Computed values

* LaYAl$_{2}$O$_{6}$ in I$\bar{4}$2m, No. 121, -1.6% uniaxial strain along [100]: PBE strain energy 2.632 meV/atom, σ (uniaxial, tension positive) -4.731 GPa
* rhombohedral CsGeBr$_{3}$ in R3m, No. 160, -2% biaxial strain in the (0001) plane: PBE strain energy 1.540 meV/atom, average in-plane normal stress (+ tensile, − compressive) -0.326 GPa
* Sc$_{4}$In$_{3}$YN$_{8}$ in Pm, No. 6, +1.6% biaxial strain in the (001) plane, other dimensions held: PET-MAD-S 1.6 (machine-learned potential) strain energy 8.809 meV/atom, average in-plane normal stress (+ tensile, − compressive) 6.979 GPa
* hexagonal GaN, -3% biaxial strain in the (11-20) plane: MACE-MPA-0+D3(BJ) (machine-learned potential) strain energy 22.23 meV/atom, average in-plane normal stress (+ tensile, − compressive) -10.41 GPa
* GaAlO$_{3}$ in R32, No. 155, +2% biaxial strain in the (0001) plane: PBEsol strain energy 10.80 meV/atom, average in-plane normal stress (+ tensile, − compressive) 9.550 GPa
* ordered Ta$_{0.5}$Nb$_{0.5}$W$_{2.5}$Mo$_{0.5}$ in R3m, No. 160, +0.8% biaxial strain in the (0001) plane: r²SCAN strain energy 2.656 meV/atom, average in-plane normal stress (+ tensile, − compressive) 3.570 GPa
* ordered Sn$_{0.2}$Ge$_{0.8}$ in I$\bar{4}$m2, No. 119, +1.5% shear strain between [100] and [001]: GFN1-xTB (tight binding) strain energy 0.621 meV/atom, stress in shear 0.491 GPa
* PtPd2NiSi2 in P-4m2, +1.5% biaxial strain in the (100) plane, other dimensions held: PET-OMat-S (machine-learned potential) strain energy 7.332 meV/atom, average in-plane normal stress (+ tensile, − compressive) 4.985 GPa
* 8H-SiC in P63mc, -1.5% biaxial strain in the (0001) plane: Tersoff (force field) strain energy 8.875 meV/atom, average in-plane normal stress (+ tensile, − compressive) -9.407 GPa
* wurtzite CdSe in P6$_{3}$mc, No. 186, +2% uniaxial strain along [0001]: PBEsol strain energy 2.005 meV/atom, σ (uniaxial, tension positive) 1.227 GPa
* SnMoS4 in P-6m2, +0.75% biaxial strain in the (0001) plane: PET-MAD-S 1.6+D3(BJ) (machine-learned potential) strain energy 1.758 meV/atom, average in-plane normal stress (+ tensile, − compressive) 1.847 GPa
* ordered W$_{0.5}$Mo$_{0.5}$ in Cmmm, No. 65, +4.5% shear strain between [100] and [001]: PET-MAD-S 1.6 (machine-learned potential) strain energy 10.68 meV/atom, stress in shear 4.812 GPa
* GeSi4C5 in I-4m2, -1.2% uniaxial strain along [110]: WC (remark: doubtful: it includes the strain energy of another functional's geometry) strain energy 1.915 meV/atom
* ordered Hf$_{0.25}$Zr$_{0.75}$O$_{2}$ in Amm2, No. 38, -2% biaxial strain in the (001) plane: PET-MAD-S 1.6+D3(BJ) (machine-learned potential) strain energy 16.72 meV/atom, average in-plane normal stress (+ tensile, − compressive) -12.39 GPa
* ordered Na$_{0.5}$Li$_{0.5}$FeP in P4mm, No. 99, +1% biaxial strain in the (001) plane: PET-MAD-S 1.6 (machine-learned potential) strain energy 1.537 meV/atom, average in-plane normal stress (+ tensile, − compressive) 1.649 GPa
* Sr3MgNb2O9 in P-3m1, +1% uniaxial strain along [11-20]: SCAN (remark: doubtful: it includes the strain energy of another functional's geometry) strain energy 1.530 meV/atom
* InAl$_{3}$NAs$_{3}$ in Cm, No. 8, +1% biaxial strain in the (001) plane: GFN1-xTB (tight binding) strain energy 0.845 meV/atom, average in-plane normal stress (+ tensile, − compressive) 0.691 GPa
* K$_{3}$W$_{4}$O$_{12}$ in Im$\bar{3}$m, No. 229, +2% uniaxial strain along [001]: PET-MAD-S 1.6 (machine-learned potential) strain energy 5.542 meV/atom, σ (uniaxial, tension positive) 6.981 GPa
* BaHfGe$_{2}$Cl in Cc, No. 9, -2.4% uniaxial strain along [100]: PET-MAD-S 1.6 (machine-learned potential) strain energy 2.999 meV/atom, σ (uniaxial, tension positive) -1.570 GPa
* AgCu$_{2}$Ga in P4/mmm, No. 123, +2% biaxial strain in the (001) plane: MACE-MPA-0 (machine-learned potential) (remark: doubtful: it relaxed to a cell whose proportions differ from the given one's by over 8%) strain energy 1.734 meV/atom, average in-plane normal stress (+ tensile, − compressive) 1.030 GPa
* ordered Cd$_{0.5}$Zn$_{0.5}$O in R3m, No. 160, +2% biaxial strain in the (0001) plane: PBEsol strain energy 5.154 meV/atom, average in-plane normal stress (+ tensile, − compressive) 3.108 GPa
* ScGe$_{2}$SbSe$_{5}$ in P3m1, No. 156, +3% uniaxial strain along [1-100]: LDA strain energy 5.081 meV/atom, σ (uniaxial, tension positive) 2.205 GPa
* CuAu-ordered Ga2PAs in P-4m2, -3% biaxial strain in the (001) plane: PBEsol strain energy 16.79 meV/atom, average in-plane normal stress (+ tensile, − compressive) -4.261 GPa
* In$_{2}$GaN$_{3}$ in Cm, No. 8, +2.4% uniaxial strain along [001]: PBE strain energy 4.116 meV/atom, σ (uniaxial, tension positive) 3.813 GPa